Calculated properties

formula & system & functional & remark & log₁₀ of the net reaction rate per surface site (s⁻¹) at 150 °C, side reactions ignored & log₁₀ of the net reaction rate per surface site (s⁻¹) at 250 °C, side reactions ignored & log₁₀ of the net reaction rate per surface site (s⁻¹) at 350 °C, side reactions ignored & log₁₀ of the net reaction rate per surface site (s⁻¹) at 450 °C, side reactions ignored \\
\hline
a-HfO$_{2}$ with a surface OH coverage of 6.7 per nm² & reaction O-H* + Hf(OtBu)4 → O-Hf(OtBu)3* + tBuOH (Hf(OtBu)4 = tetrakis(tert-butoxo)hafnium), supercell area 2.39 nm², p$_{gas}$ = 10 Pa & transition-state theory on rev-vdW-DF2//r2SCAN+rVV10 & this method missed its lab check on sticking probabilities; includes a surface proton's move; one patch of a glass that a learned potential made & 4.1 & 4.0 & 3.7 & 2.4 \\